Simulation summary

crystal & space group & system & experimental value & method & remark & result \\
\hline
Pt$_{7}$Ir & Fm-3m & neutral Ir-on-Pt antisite (Ir$_{Pt}$) (next to 2 Ir and 10 Pt), 32-atom supercell & - & r2SCAN+SOC & - & near-Fermi-level density of states (DOS, window half-width ≈ 0.4 eV) 1.346 states/eV per atom \\
InAg$_{2}$BS$_{4}$ & I-4 & - & - & SevenNet-l3i5 (machine-learned potential) & - & stiffness matrix element C44 20.40 GPa; polycrystalline Poisson's ratio ν (Hill average) 0.384; polycrystalline longitudinal sound velocity 4.299 km s⁻¹; S-wave velocity of the polycrystalline material 1.863 km s⁻¹; Debye temperature from elastic wave velocities 227.7 K \\
La$_{2}$Mg$_{3}$Ba & P4/mmm & (110) surface, 11.3-Å-thick slab & - & HSE & - & near-Fermi-level density of states (DOS, window half-width ≈ 0.2 eV) 0.880 states/eV per atom \\
VTa$_{2}$ & P4/mmm & - & - & MACE-MPA-0 (machine-learned potential) & - & stiffness matrix element C44 27.68 GPa; polycrystalline Poisson's ratio ν (Hill average) 0.406; polycrystalline longitudinal sound velocity 4.159 km s⁻¹; S-wave velocity of the polycrystalline material 1.655 km s⁻¹; Debye temperature from elastic wave velocities 218.8 K \\
LaNbO$_{4}$ (lanthanum niobate) & P2/c & (010) surface, 5.7-Å-thick slab & - & GGA-PBEsol & - & electron affinity 2.68 eV \\
rhombohedral barium titanate & - & Si on the Ti site (Si$_{Ti}$), 7.14% Si substitution & undoped BaTiO3 (tetragonal, P4mm): band gap 3.2 eV (approximate) & DD-RSH-CAM & - & calculated largest spacing between adjacent energy levels near the Fermi level 5.263 eV; calculated E$_{LUMO}$ − E$_{HOMO}$ 5.263 eV \\
Ca$_{3}$SiO & Imma & Cr on the Ca site (Cr$_{Ca}$) (11-fold site), site fraction 1/18 & - & HSE & - & calculated E$_{LUMO}$ − E$_{HOMO}$ 0.108 eV; total spin magnetic moment of the cell 4 Bohr magnetons; largest atomic spin magnetic moment 3.445 Bohr magnetons \\
Co$_{2}$Mn$_{2}$SiGe & Pmn2$_{1}$ & - & - & GGA-PBEsol & - & mean atomic volume 11.9 A^3/atom \\
ZrNa$_{2}$TeO$_{6}$ & R-3 & (11-20) surface, 5.5-Å-thick slab & - & sX-LDA & - & calculated smallest valence-to-conduction band gap at the same k-point 4.050 eV \\
Fe$_{9}$YLa$_{2}$ & R-3m & neutral missing La atom (v$_{La}$), 36-atom cell, chemical potentials of the pure elements & - & GGA-PBEsol & - & formation energy E$_{f}$ 2.29 eV \\
Zn$_{4}$MgCdTe$_{6}$ & Cm & - & - & WC & doubtful: it includes the strain energy of another functional's geometry & enthalpy of mixing ΔH$_{mix}$ from the Cm end members CdZn$_{5}$Te$_{6}$ and CdMg$_{5}$Te$_{6}$ 13.75 meV per atom \\
Mg4IrPtAl2 & P-6m2 & Ag substituting for Pt, 1 in 4 & - & LDA & - & near-Fermi-level density of states (DOS, window half-width ≈ 0.4 eV) 0.395 states/eV per atom \\
SnGaY$_{2}$Ge & Cm & - & - & GGA-PBEsol & - & S-wave velocity of the polycrystalline material 2.397 km s⁻¹; Debye temperature from elastic wave velocities 280.7 K \\
CeAu4Zn2 & I4/mmm & - & - & GGA-PBEsol & - & mean atomic volume 18.1 A^3/atom \\
Sn$_{7}$C & P-4m2 & - & - & HSE & - & calculated bandgap energy 0.00 eV \\
β-gallium selenide & P6$_{3}$/mmc & Pd on the Ga site (Pd$_{Ga}$), site fraction 1/16 & - & HSE06+D3(BJ) & - & calculated E$_{LUMO}$ − E$_{HOMO}$ 0.000 eV \\